First-principles data

Q: What does DFT-r2SCAN give for nickel hopping between interstitial positions in tantalum diboride (space group P6/mmm, no. 191) (remark: not checked against measurements; the ideal crystal is unstable in this method)?
A: The energy of the true interstitial above the lowest form, where it takes a host atom's site is 2.84 eV.